With transition-state theory on ωB97M-V//r2SCAN+rVV10, we obtain for the reaction O-H* + HfCpCl3 → O-HfCl3* + CpH (HfCpCl3 = trichloro(cyclopentadienyl)hafnium) at a full inhibitor layer of (dimethylamino)trimethylsilane (bound by SiMe3(NMe2) + H* → SiC3H9* + C2H7N; 2.5 per nm²), less one molecule per cell, on amorphous HfO2 film surface with an areal OH density of 6.7/nm² (surface cell area 1.19 nm², p = 10 Pa) (remark: not checked against measurements; one patch of a glass that a learned potential made; with estimated vibrations) a log10 of the first-order rate constant for reaction of the adsorbed species, in s⁻¹, at 250 °C of -1.5.

With transition-state theory on ωB97M-V//r2SCAN+rVV10, we obtain for the reaction O-[C3H9Si]* + Ru(EtCp)2 → O-Ru(EtCp)* + [C3H9Si]EtCp (Ru(EtCp)2 = bis(ethylcyclopentadienyl)ruthenium) at a full inhibitor layer of (dimethylamino)trimethylsilane (bound by SiMe3(NMe2) + H* → SiC3H9* + C2H7N; 2.8 per nm²), less one molecule per cell, on amorphous SiO2 film surface with an areal OH density of 4.1/nm² (surface cell area 1.45 nm², p = 10 Pa) (remark: not checked against measurements; a higher saddle may lie on the way; from a constrained structure, not a true saddle; one patch of a glass that a learned potential made; the slab has a lower form; with estimated vibrations) a log10 of the first-order rate constant for reaction of the adsorbed species, in s⁻¹, at 250 °C of -27.5.

With transition-state theory on optB88-vdW//r2SCAN+rVV10, we obtain for the reaction [C11H19O2]* + HfCl4 → Cl* + [C11H19O2]HfCl3 at a full inhibitor layer of 2,2,6,6-tetramethyl-3,5-heptanedione (enol) (bound by Hthd + NH2* → C11H19O2* + NH3; 1.7 per nm²) on amorphous Si3N4 with 4.3 NH2 and 4.3 NH per nm² (1.16 nm² cell, gas at 10 Pa) (remark: not checked against measurements; from a constrained structure, not a true saddle; its edge-sharing tetrahedra may be unusually reactive; one patch of a glass that a learned potential made; the slab has a lower form; with estimated vibrations) a log10 of the first-order rate constant for reaction of the adsorbed species, in s⁻¹, at 250 °C of -20.6.

Calculations on the reaction [C11H19O2]* + HfCp(NMe2)3 → NMe2* + [C11H19O2]Hf(C5H5)(NMe2)2* (HfCp(NMe2)3 = (cyclopentadienyl)tris(dimethylamido)hafnium) at a full inhibitor layer of 2,2,6,6-tetramethyl-3,5-heptanedione (enol) (bound by Hthd → C11H19O2* + ½ H2; 1.3 per nm²) on W(110) (clean surface) (surface cell area 1.48 nm², p = 10 Pa) with transition-state theory on rev-vdW-DF2//r2SCAN+rVV10 (remark: not checked against measurements; from a constrained structure, not a true saddle; with estimated vibrations) yield a log10 of the first-order rate constant for reaction of the adsorbed species, in s⁻¹, at 250 °C of -49.9.

With transition-state theory on optB88-vdW//r2SCAN+rVV10, we obtain for the reaction [C6H6N]* + Ru(tmm)(CO)3 → [C6H6N]Ru(tmm)(CO)2* + CO (Ru(tmm)(CO)3 = tricarbonyl(trimethylenemethane)ruthenium) at a full inhibitor layer of aniline (bound by aniline + OH* → C6H6N* + H2O; 4.5 per nm²) on amorphous Al2O3 film surface with an areal OH density of 7.2/nm² (surface cell area 1.11 nm², p = 10 Pa) (remark: not checked against measurements; from a constrained structure, not a true saddle; one patch of a glass that a learned potential made; the slab has a lower form; with estimated vibrations) a log10 of the first-order rate constant for reaction of the adsorbed species, in s⁻¹, at 250 °C of -55.4.

With transition-state theory on rev-vdW-DF2//r2SCAN+rVV10, we obtain for the reaction Ru(chd)(CO)3 → C9H7O3Ru* + H* (by C-H scission; Ru(chd)(CO)3 = tricarbonyl(1,3-cyclohexadiene)ruthenium) at a full inhibitor layer of butylphosphonic acid (bound by BuPO3H2 → PC4H10O3* + ½ H2; 5.7 per nm²) on Ru(0001) (clean surface) (surface cell area 1.57 nm², p = 10 Pa) (remark: not checked against measurements; a surface atom is drawn up, over an unknown barrier; from a constrained structure, not a true saddle; the reference layer relaxed to a lower form; with estimated vibrations) a log10 of the first-order rate constant for reaction of the adsorbed species, in s⁻¹, at 250 °C of -54.0.